Calculated properties

formula	symmetry	method	result
Ge5Te4Se	I4/mmm	r2SCAN+rVV10	field gradient Vzz (Se) 3.30 ×10²¹ V/m²; field gradient's asymmetry (Se) 0.00
BrLiO3S	C2/m	HSE06	calculated least direct gap 5.04 eV; calculated band gap with spin-orbit coupling 4.90 eV